DFT results

MgSc2Ni (space group No. 123), neutral Sc-on-Ni antisite defect, calculated in a cell of 32 atoms
functional: HISS
DOS near EF (about ±0.4 eV): 0.516 states/eV per atom

GdV2O4 (space group No. 141)
functional: HSE06
remark: not the ground state
DOS near EF (about ±0.4 eV): 0.135 states/eV per atom
DOS spin polarization near EF: 100 %
highest spin magnetic moment among all atomic sites: 6.929 μB

Ta2W3S5Se5 (space group No. 8)
functional: rVV10
DOS near EF (about ±0.4 eV): 0.280 states/eV per atom

MgPt3 (space group Cmmm), Ag substituting for Pt (next to 4 Mg and 8 Pt), 8.33% Ag
functional: HISS
DOS near EF (about ±0.4 eV): 0.436 states/eV per atom

Ru4Co3Au2 (space group Fmm2)
functional: r2SCAN
remark: not the ground state
DOS near EF (about ±0.4 eV): 0.943 states/eV per atom
DOS spin polarization near EF: -7.88 %
highest spin magnetic moment among all atomic sites: 2.057 μB

Nb6Mo2CoNi3Cu4 (space group No. 42)
functional: HSE06
DOS near EF (about ±0.4 eV): 0.520 states/eV per atom
DOS spin polarization near EF: -8.97 %
highest spin magnetic moment among all atomic sites: 1.871 μB

WC-type MoN (space group P-6m2), Br substituting for N, 12.5% Br
functional: r2SCAN
DOS near EF (about ±0.4 eV): 0.395 states/eV per atom

Nb3Mo5CN7 (space group Pm), neutral C-on-N antisite (site 3 of 7), 32-atom cell
functional: r2SCAN
DOS near EF (about ±0.4 eV): 0.283 states/eV per atom

La5SnGe2 (space group No. 69), neutral vacancy on the Ge sublattice, calculated in a cell of 32 atoms
functional: PBEsol
remark: doubtful: this method may have relaxed the cell to another structure than the given one
DOS near EF (about ±0.4 eV): 1.226 states/eV per atom

L12 Ni3Sn (space group Pm-3m), Lu substituting for Sn, 1 in 8
functional: r2SCAN
DOS near EF (about ±0.4 eV): 0.814 states/eV per atom

RuPtAgAl (space group F-43m), neutral Ru-on-Pt antisite, 32-atom cell
functional: r2SCAN
DOS near EF (about ±0.4 eV): 0.881 states/eV per atom

MgLaSn (space group No. 157), neutral vacancy on the La sublattice, calculated in a cell of 27 atoms
functional: r2SCAN
DOS near EF (about ±0.4 eV): 0.635 states/eV per atom

MnAlB (space group No. 10)
functional: TM
DOS near EF (about ±0.4 eV): 0.471 states/eV per atom

Mg3RuZn8 (space group P3m1), Sn substituting for Mg (next to 1 Mg, 3 Ru and 12 Zn), 1 in 9
functional: AM05
DOS near EF (about ±0.4 eV): 0.263 states/eV per atom

Y3TiGa12 (space group No. 123)
functional: r2SCAN
DOS near EF (about ±0.4 eV): 0.393 states/eV per atom

NbRh7 (space group No. 225)
functional: r2SCAN
DOS near EF (about ±0.4 eV): 1.016 states/eV per atom